First-principles data

FeAl2 (space group Fddd)
functional: r2SCAN
d_NN(Fe–Al): 2.52 Å

Sr₂NiAsO₆ (space group Fm3̄m)
functional: r2SCAN
mean atomic spin moment of nickel including its induced spin density: 2.99 Bohr magnetons

MgTi₂₃O₄₀ (space group Cm)
functional: r2SCAN+U
atomic volume: 11.8 Å³ per atom

C₁₅H₁₁I₂MnN₃ (space group C2/c)
functional: r2SCAN+rVV10
d_NN(C–H): 1.08 Å
d_NN(C–N): 1.33 Å
d_NN(Mn–N): 2.18 Å
d_NN(Mn–I): 2.70 Å

Nb₃Ru₃Ge₂Si (space group P31m)
functional: r2SCAN
remark: metallic, and in good metals electrons carry most of the heat
Pugh's ratio B/G: 2.15
v_l: 6.29 km/s
sound velocity v_T (shear mode): 3.37 km/s
mean acoustic wave velocity: 3.76 km/s
characteristic Debye temperature Θ: 453 K
minimum lattice thermal conductivity κ_min: 1.2 W/mK

K₂Mg₃GeAs₄ (space group C222)
functional: r2SCAN+rVV10
d_NN(Ge–As): 2.51 Å
d_NN(Mg–As): 2.63 Å
d_NN(K–As): 3.50 Å

KNb₁₃O₃₃ (space group C2/m)
functional: r2SCAN+SOC
energy separation of the spin-split valence bands: 0.00 meV
VB spin-splitting coefficient α: 0.00 eV Å
spin splitting Δ_CB: 0.00 meV
spin-splitting parameter α of the conduction band: 0.00 eV Å

KTlCeBr6 (space group P42nm)
functional: r2SCAN+rVV10
n(K 3p) per atom summed over filled states: 6.0
mean energy of the filled potassium 3p states measured from the valence band edge: -12.09 eV
n(Tl 6s) per atom summed over filled states: 1.9
mean energy of the filled thallium 6s states measured from the valence band edge: -3.09 eV
n(Tl 6p) per atom summed over filled states: 0.8
n(Ce 5d) per atom summed over filled states: 2.0